First-principles data

barium tantalum oxide BaTaO<sub>3</sub> in No. 221, point defect V<sub>Ta</sub><sup>0</sup>, simulation box of 35 atoms | DFT (r2SCAN) (remark: doubtful: the average over energy may be far from the value at the Fermi level itself, and can even change the other way) | density of states within about 0.4 eV of the Fermi energy 0.173 states/eV per atom
scandium magnesium cadmium carbide Sc<sub>6</sub>MgCdC<sub>2</sub> in No. 225, point defect Sn<sub>Mg</sub>, 1 of 4 replaced | DFT (PBEsol) (remark: doubtful) | density of states within about 0.4 eV of the Fermi energy 0.839 states/eV per atom